Compound, Case, Functional, Remark, Result
the reaction Ru(C2H5)Cp(CO)2* → Ru(CH3CH)Cp(CO)2* + H* on Ru(10-15) precovered with 4.1 C2H5 per nm², 1.69 nm² cell, rev-vdW-DF2, this method missed its lab check on clean surfaces' barriers, activation energy from the adsorbed reactant 0.05 eV
dissociation of adsorbed NH2 to adsorbed NH and H on Sc/Si-terminated ScSi(010) (unit cell with c < a < b), -, rev-vdW-DF2, this method missed its lab check, activation energy from the adsorbed reactant 1.95 eV
"MoSi2(110) surface step MoO2Br2(a) → MoO2Br(a) + Br(a) (tetragonal phase, Mo/Si-terminated)", -, RPBE//rev-vdW-DF2, it probably has a faster way to split, activation energy from the adsorbed reactant 0.19 eV; transition-state energy relative to the gas-phase reactant -1.95 eV
the reaction Al(CH3)2Cl* → Al(CH3)Cl* + CH3* on Al/Co-terminated CoAl(110) precovered with 6.6 CH3 per nm², 0.91 nm² cell, r2SCAN+rVV10//rev-vdW-DF2, "the same calculation in rev-vdW-DF2 missed its lab check on clean surfaces' barriers; the layer rearranges into a higher form than its reference, and a lower one may exist; an adsorbed state may be short-lived; the barrier may be too high, as the path starts above the reactants' lowest state; the saddle has no imaginary mode on a rigid slab; the energy of spin polarization is rev-vdW-DF2's; the slab's lower magnetic state isn't used", activation energy from the adsorbed reactant 0.95 eV
reaction MoHCp2* → MoH(Cp)* + (Cp)* on Mo(111), -, rev-vdW-DF2, "this method missed its lab check; an adsorbate's ring lies on the surface, and has nearly left its metal", activation energy from the adsorbed reactant 0.34 eV
"SiH3N(CH3)2(ads) → SiH2N(CH3)2(ads) + H(ads) on Si-terminated tetragonal WSi2(112), N(CH3)2-precovered at 4.0 nm⁻²", 1.24 nm² surface supercell, RPBE//rev-vdW-DF2, "the reactant is unbound in this method, so this means little", activation energy from the adsorbed reactant 2.18 eV
reaction Ti(N(CH3)2)3(Cp)* → Ti(N(CH3)2)2(Cp)* + N(CH3)2* on Si-terminated C54-TiSi2(111) precovered with 13.2 H per nm², 1.82 nm² surface supercell, r2SCAN+rVV10//rev-vdW-DF2, "the same calculation in rev-vdW-DF2 missed its lab check on clean surfaces' barriers; the surface itself rearranges; the layer rearranges into a lower form than its reference; counts from the reactant's rearranged layer; the top may be too high, as its layer is in a higher form than the reactant's; the search may have missed a lower arrangement of the layer; may include a further rebuilding of the surface", activation energy from the adsorbed reactant 0.93 eV
the reaction Rh(C2H4)2(Cp)* → Rh(cyclo[CCHCHCHCH])(C2H4)2* + H* on Rh(211) precovered with 7.9 NH per nm², 1.78 nm² cell, rev-vdW-DF2, this method missed its lab check on clean surfaces' barriers, activation energy from the adsorbed reactant 0.92 eV; transition-state energy relative to the gas-phase reactant 0.06 eV